When a sulfur-on-molybdenum antisite defect (S_Mo) in MoSeS (P-3m1, No. 164) is calculated with HSE06 hybrid DFT, the transition level above valence band (0/-1) is 0.77 eV and the transition level below conduction band (0/-1) is 0.49 eV. When a hydrogen interstitial (H_i) in ScAcF6 (R-3, No. 148) is calculated with HSE06 hybrid DFT, the transition level above valence band (+1/-1) is 6.37 eV and the transition level below conduction band (+1/-1) is 2.67 eV. We ran HSE06 hybrid DFT on a carbon vacancy defect (Vac_C) in CsSeCN (Pnma, No. 62) and found that its transition level above valence band (+1/0) is 0.78 eV, its transition level below conduction band (+1/0) is 4.15 eV, its transition level above valence band (0/-1) is 3.10 eV, its transition level below conduction band (0/-1) is 1.83 eV, its transition level above valence band (-1/-2) is 3.95 eV and its transition level below conduction band (-1/-2) is 0.98 eV. When a zinc-on-sulfur antisite defect (Zn_S) in ZnDy2S4 (Pnma, No. 62) (Wyckoff position 8d at (0.17, 0.52, 0.25)) is calculated with r2SCAN with HSE06 band edges (remark: further charges may be stable; 4f levels left out), the transition level above valence band (+4/+2) is 1.24 eV, the transition level below conduction band (+4/+2) is 2.08 eV, the transition level above valence band (+2/0) is 2.43 eV, the transition level below conduction band (+2/0) is 0.89 eV, the transition level above valence band (0/-1) is 3.06 eV and the transition level below conduction band (0/-1) is 0.26 eV. When a phosphorus vacancy defect (Vac_P) in MgPSeS2 (C2/m, No. 12) is calculated with HSE06 hybrid DFT, the transition level above valence band (+1/-1) is 1.95 eV and the transition level below conduction band (+1/-1) is 1.50 eV. When lithium replacing calcium (Li_Ca) in WCaBa2O6 (I4/m, No. 87) is calculated with r2SCAN with HSE06 band edges, the transition level above valence band (+1/0) is 0.79 eV, the transition level below conduction band (+1/0) is 3.54 eV, the transition level above valence band (0/-1) is 0.91 eV and the transition level below conduction band (0/-1) is 3.42 eV. When Ba on Zr's site in BaZrO3 (R-3c) is calculated with HSE06 hybrid DFT, the transition level above valence band (+4/+3) is 0.46 eV, the transition level below conduction band (+4/+3) is 4.24 eV, the transition level above valence band (0/-2) is 1.47 eV and the transition level below conduction band (0/-2) is 3.23 eV. When a hydrogen interstitial (H_i) in CdS (P63mc, No. 186) is calculated with r2SCAN+rVV10 with HSE06 band edges, the transition level above valence band (+1/-1) is 1.95 eV and the transition level below conduction band (+1/-1) is 0.24 eV. We ran HSE06 hybrid DFT on silicon replacing aluminum (Si_Al) in AlInTe3 (Cc, No. 9) and found that its transition level above valence band (+1/0) is 1.26 eV, its transition level below conduction band (+1/0) is 0.35 eV, its transition level above valence band (0/-1) is 1.26 eV and its transition level below conduction band (0/-1) is 0.35 eV. When Al on Zr's site in Ba2Zr7O16 (R-3) (site 18f at 0.0 0.37 0.88) is calculated with HSE06 hybrid DFT, the transition level above valence band (0/-1) is 1.01 eV and the transition level below conduction band (0/-1) is 4.41 eV. We ran r2SCAN with HSE06 band edges on gadolinium replacing niobium (Gd_Nb) in NbGaO4 (C2/m, No. 12) (remark: 4f levels left out) and found that its transition level above valence band (-1/-2) is 2.62 eV and its transition level below conduction band (-1/-2) is 2.50 eV. We ran HSE06 hybrid DFT on cobalt replacing molybdenum (Co_Mo) in Mo3Y2O12 (Pba2, No. 32) (Wyckoff site 4c, atomic coordinates 0.2, 0.51, 0.09) (remark: further charges may be stable) and found that its transition level above valence band (+1/0) is 0.90 eV, its transition level below conduction band (+1/0) is 4.13 eV, its transition level above valence band (0/-1) is 1.71 eV, its transition level below conduction band (0/-1) is 3.32 eV, its transition level above valence band (-1/-2) is 2.59 eV and its transition level below conduction band (-1/-2) is 2.45 eV. When oxygen replacing chlorine (O_Cl) in CdRbCl3 (Pnma, No. 62) (Wyckoff site 4c, atomic coordinates 0.47, 0.25, 0.1) is calculated with HSE06 hybrid DFT, the transition level above valence band (+1/0) is 1.38 eV, the transition level below conduction band (+1/0) is 3.74 eV, the transition level above valence band (0/-1) is 2.21 eV and the transition level below conduction band (0/-1) is 2.91 eV. When aluminum replacing tin (Al_Sn) in Cs2SnN6H12 (P-3, No. 147) is calculated with HSE06 hybrid DFT, the transition level above valence band (+1/-1) is 2.25 eV and the transition level below conduction band (+1/-1) is 2.00 eV. We ran r2SCAN with HSE06 band edges on a vanadium vacancy defect (Va_V) in brannerite-type V2ZnO6 (remark: further charges may be stable) and found that its transition level above valence band (+1/0) is 1.27 eV, its transition level below conduction band (+1/0) is 2.55 eV, its transition level above valence band (0/-1) is 1.45 eV, its transition level below conduction band (0/-1) is 2.37 eV, its transition level above valence band (-1/-5) is 2.51 eV and its transition level below conduction band (-1/-5) is 1.31 eV. When Te vacancy in Ga2Te3 (Cc) (site 4a at 0.13 0.42 0.36) is calculated with HSE06 hybrid DFT (remark: further charges may be stable), the transition level above valence band (0/-2) is 1.01 eV and the transition level below conduction band (0/-2) is 0.34 eV. We ran HSE06 hybrid DFT on a native arsenic interstitial (As_i) in SrAs2O6 (P-31m, No. 162) and found that its transition level above valence band (+5/+3) is 1.74 eV, its transition level below conduction band (+5/+3) is 3.85 eV, its transition level above valence band (+3/+1) is 2.71 eV, its transition level below conduction band (+3/+1) is 2.89 eV, its transition level above valence band (+1/0) is 4.21 eV and its transition level below conduction band (+1/0) is 1.38 eV. We ran r2SCAN with HSE06 band edges on lithium replacing strontium (Li_Sr) in SrBa2TeO6 (R-3, No. 148) and found that its transition level above valence band (0/-1) is 1.05 eV and its transition level below conduction band (0/-1) is 4.23 eV. When Tb at the Ge position in Ge$_{4}$Te$_{3}$Se (R3m, rhombohedral) (site 9b at 0.16 0.84 0.33) is calculated with HSE06 hybrid DFT (remark: 4f levels left out), the transition level above valence band (+1/0) is 0.48 eV and the transition level below conduction band (+1/0) is 0.00 eV. When Al on Hf's site next to Zr on Hf's site in HfO2 (Pca21) is calculated with r2SCAN meta-GGA (remark: the host may rearrange around Al_Hf–Zr_Hf(+2)), the transition level above valence band (+2/+1) is -0.22 eV. We ran r2SCAN+rVV10 with HSE06 band edges on an aluminum vacancy defect (Vac_Al) in AlGa2Sb3 (I-4m2, No. 119) and found that its transition level above valence band (-2/-3) is 0.69 eV and its transition level below conduction band (-2/-3) is 0.49 eV. We ran HSE06 hybrid DFT on Se vacancy in pyrite-type MgSe2 (Pa-3) (remark: further charges may be stable) and found that its transition level above valence band (0/-2) is 2.13 eV and its transition level below conduction band (0/-2) is 0.51 eV. When a nitrogen-on-oxygen antisite defect (N_O) in CaBa2C6O6N6 (R-3, No. 148) is calculated with HSE06 hybrid DFT, the transition level above valence band (+1/0) is 0.84 eV, the transition level below conduction band (+1/0) is 5.19 eV, the transition level above valence band (0/-1) is 2.90 eV and the transition level below conduction band (0/-1) is 3.13 eV. When nitrogen replacing oxygen neighboring zinc replacing indium (N_O–Zn_In) in bixbyite In2O3 is calculated with HSE06 hybrid DFT, the transition level above valence band (+4/+3) is 0.90 eV, the transition level below conduction band (+4/+3) is 1.70 eV, the transition level above valence band (+3/+2) is 1.26 eV, the transition level below conduction band (+3/+2) is 1.35 eV, the transition level above valence band (+2/+1) is 2.00 eV and the transition level below conduction band (+2/+1) is 0.60 eV. When F on S's site in Zn4Se3S (P-43m) is calculated with HSE06 hybrid DFT, the transition level above valence band (+1/-1) is 2.22 eV and the transition level below conduction band (+1/-1) is 0.37 eV. We ran r2SCAN with HSE06 band edges on tin replacing arsenic (Sn_As) in BiIr2Ti2As (Pm, No. 6) (Wyckoff site 1b, x = 0.62, y = 0.5, z = 0.39) and found that its transition level above valence band (0/-1) is 0.01 eV and its transition level below conduction band (0/-1) is 1.23 eV. We ran HSE06 hybrid DFT on gallium replacing silicon (Ga_Si) in RuFeTiSi (F-43m, No. 216) and found that its transition level above valence band (0/-1) is 0.00 eV and its transition level below conduction band (0/-1) is 1.37 eV. When lanthanum replacing calcium neighboring yttrium replacing calcium (La_Ca–Y_Ca) in CaF2 (Fm-3m, No. 225) is calculated with HSE06 hybrid DFT (remark: the host may rearrange around La_Ca–Y_Ca(-1); the host may rearrange around La_Ca–Y_Ca(-2); at or just beyond a band edge in HSE06), the transition level above valence band (-1/-2) is 9.52 eV and the transition level below conduction band (-1/-2) is -0.07 eV. When oxygen replacing phosphorus neighboring an indium vacancy defect (O_P–Vac_In) in zinc-blende InP is calculated with r2SCAN meta-GGA (remark: O_P–v_In(+2) can rearrange into a lower defect; O_P–v_In can rearrange into a lower defect; the host may rearrange around O_P–v_In(+2)), the transition level above valence band (+2/0) is -0.21 eV. When magnesium replacing hafnium neighboring strontium replacing hafnium (Mg_Hf–Sr_Hf) in ZrHfO4 (Pc, No. 7) (chemically ordered alloy) is calculated with PBE0 (remark: the host may rearrange around Mg_Hf–Sr_Hf(+1)), the transition level above valence band (+1/0) is 1.17 eV. When a sulfur vacancy defect (Vac_S) in AgBS2 (R3c, No. 161) is calculated with HSE06 hybrid DFT (remark: further charges may be stable), the transition level above valence band (+2/0) is 0.20 eV, the transition level below conduction band (+2/0) is 2.84 eV, the transition level above valence band (0/-1) is 2.57 eV and the transition level below conduction band (0/-1) is 0.47 eV. We ran r2SCAN with HSE06 band edges on silicon replacing gallium (Si_Ga) in Ga8As7P (F-43m, No. 216) (Wyckoff 16e, x = 0.13, y = 0.13, z = 0.13) and found that its transition level above valence band (+1/0) is 1.48 eV and its transition level below conduction band (+1/0) is 0.01 eV.